With HISS, we obtain for CsMg4PAs2 in P4/mmm (at 3 GPa) a calculated band gap of 1.96 eV.
Calculations on Ga₃InO₈Zn₂ in R3̄m with WC (remark: doubtful: it includes the strain energy of another functional's geometry) yield an enthalpy of formation of -1.76 eV atom⁻¹.